First-principles data

gas-phase reaction of AlH(CH3)2 with CH3C(O)OH giving AlH(CH3C(O)O)(CH3) and CH4 by ωB97X-D3(BJ) => Al-O bond length in the first product (bond formed by the reaction) 1.92 Å, Mayer bond order between the newly bonded Al and O atoms in the first product 1.23, q_Hirshfeld(Al) in product 1 0.51 e, distance between the newly bonded H and C atoms in the second product 1.10 Å, Mayer bond order between the newly bonded H and C atoms in the second product 1.00
transition state of the gas-phase ligand exchange Rh(C2H4)2(acac) + AlCl3 → Rh(C2H4)2Cl + Al(acac)Cl2, singlet path, step 1 of 2; acac: acetylacetonate by ωB97X-D3(BJ) => Al–O distance (bond formed in the reaction) 2.12 Å, Al-O MBO (bond formed on reaction) 0.45